First-principles data

Al2In5PAs6 (Imm2), -0.5% equibiaxial strain in (001)
functional: LAK
computed energy gap: 1.25 eV

Mo2HfN3 (C2/m), +2.4% equibiaxial strain in (010)
functional: DFT-PBE
computed energy gap: 0.00 eV

Al3YN4 (C2/m)
functional: DFT (LDA)
computed energy gap: 1.68 eV

iron (Fe) (I4/mmm), applied [100]–[001] shear of +2.25%
functional: DFT-PBEsol
computed energy gap: 0.00 eV
measured: unstrained Fe (phase not stated): band gap 0 eV (a metal, no gap)

double perovskite RuLa2LiO6, -0.75% equibiaxial strain in (010)
functional: DFT-PBE
computed energy gap: 0.38 eV

Bi4O4TeSe (Cmmm)
functional: DFT-HSE06
computed energy gap: 0.67 eV

Ga6WZr (C2/m), -2% equibiaxial strain in (010)
functional: vdW-DF-cx
computed energy gap: 0.00 eV

SnGeSi4N8 (Pm), -1.2% strain applied along the [100] axis
functional: HSE06@PBE
computed energy gap: 4.09 eV

GeSi4C5 (I-4m2), +1.2% uniaxial strain along [110]
functional: GFN1-xTB (tight binding)
computed energy gap: 1.98 eV

ZrSiC2 (P3m1), +1% equibiaxial strain in (0001)
functional: DFT-HSE06
computed energy gap: 1.42 eV

Ba3GeO5 (I4/mcm)
functional: DFT-r2SCAN
computed energy gap: 3.64 eV

Ga5InN6 (Cm), +3% strain applied along the [001] axis
functional: HSE06@PBE
computed energy gap: 2.13 eV